Calculated properties

Cd4Mg2Se5Te (space group P3m1), point defect Al_{Mg} (next to 3 Se and 1 Te), 1/8 substitution by PET-MAD-S 1.6 (machine-learned potential) → ΔE_sub 1.44 eV
Al3As5In4P2 (space group P1), point defect Sn_{As} (site 2 of 5), 1/10 substitution by PET-MAD-S 1.6 (machine-learned potential) → ΔE_sub 1.94 eV
fergusonite lutetium tantalate (space group C2/c), point defect As_{Ta}, 1/4 substitution by r2SCAN+rVV10 → ΔE_sub 5.85 eV
Ag2Se3Sn (space group Fdd2), point defect Na_{Ag} (site 1 of 3), 1/8 substitution by HSE06 hybrid DFT (remark: doubtful: it includes the strain energy of another functional's geometry) → ΔE_sub -1.67 eV
C8HfTa3V4 (space group Pm), point defect Nb_{V} (site 2 of 4), 1/8 substitution by r2SCAN+SOC (remark: doubtful: it includes the strain energy of another functional's geometry) → ΔE_sub -0.26 eV
Bi2CaP2Pt7 (space group I4/mmm), point defect Ni_{Pt} (12-fold site), 1/14 substitution by HSE06 hybrid DFT → ΔE_sub 1.13 eV
NiSi2Zr (space group Cmcm), point defect Co_{Ni}, 1/8 substitution by MACE-MPA-0 (machine-learned potential) → ΔE_sub 0.07 eV
Ga8P5As3 (space group P1), Ge substituting for As (site 3 of 3), 1 in 6 by HSE06 hybrid DFT (remark: doubtful: it includes the strain energy of another functional's geometry) → ΔE_sub 1.75 eV
In2S5Zn2 (space group R3m), point defect P_{S} (next to 1 Zn), 1/20 substitution by DFT-LDA (remark: doubtful: it includes the strain energy of another functional's geometry) → ΔE_sub 2.19 eV
Sb3Sc10Te3 (space group P-62m), point defect Bi_{Sc} (next to 3 Sb, 2 Sc and 3 Te), 1/20 substitution by mBEEF (remark: doubtful: it includes the strain energy of another functional's geometry) → ΔE_sub 1.87 eV
kesterite Cu2ZnGeS4 (space group I-4), Mo substituting for Zn, 1 in 4 by r2SCAN meta-GGA → ΔE_sub 2.39 eV
Au2Pt7Sr3 (space group C2/m), point defect Cd_{Au}, 1/6 substitution by vdW-DF-cx (remark: doubtful: it includes the strain energy of another functional's geometry) → ΔE_sub -0.14 eV